Simulation summary

formula & symmetry & system & experiment & theory & result \\
\hline
ScInO3 & R-3 & (10-11) surface, 13.2 Å film & - & DFT-PBEsol & electron affinity 3.7 eV \\
magnesium germanium nitride (MgGeN2) & P3m1 & (11-20) face, t_film = 8.0 Å & - & PET-MAD-S 1.6 (machine-learned potential) & surface energy 1.3 J/m² \\
hcp Al & P63/mmc & (10-10) surface, 9.8 Å film & Al (Fm-3m): mean surface energy 1.12 J/m² & EAM (force field) & surface energy 0.9 J/m² \\
Co3Nb(10-10) surface & P63/mmc & t_film = 9.0 Å & - & DFT-PBE & density of states within about 0.2 eV of the Fermi level 1.508 states/eV per atom \\